Computed values

| Crystal | Space group | Functional | Energy given off on taking up H2 [eV per molecule] | Mass that the first step takes up as H2 [%] |
|---|---|---|---|---|
| As2MnSc6 | P-62m | r2SCAN | 2.17 | 1.06 |